With r²SCAN, we obtain for Cs4AuCuAs2 in C2/m a shortest distance from Cs to its first shell of neighbours of 3.647 Å and a longest distance from Cs to its first shell of neighbours of 4.304 Å.